DFT results

* BaZn2Si2 [I4/mmm], (100) surface, 8.9 Å film: PBEsol+D3 (remark: doubtful) electron work function 3.2 eV
* (110) Ir2HfY surface [P4/mmm, No. 123], 6.8 Å slab: DFT (PBEsol) electron work function 4.0 eV
* (110) AlCuRhSc surface [F-43m, No. 216], 10.9 Å slab: SG4 electron work function 3.9 eV
* ThSe [Pm-3m], (110) surface, 15.3 Å film: TASK electron work function 0.9 eV
* (101) Zn2Ag4Ca surface [I4/mmm, No. 139], 12.5 Å slab: DFT (PBEsol) electron work function 4.3 eV
* (10-10) FeTaB surface [P-62m, No. 189], 20.5 Å slab: hybrid DFT (HSE06) (remark: doubtful: the cells may be in different spin or electronic states, so their differences needn't come from the stated change) electron work function 4.0 eV
* Ti2Pd, (101) film, about 12 Å thick: DFT (r2SCAN) electron work function 3.3 eV
* V2Mo3 [R-3m], (10-11) surface, 10.8 Å film: DFT (r2SCAN) electron work function 3.6 eV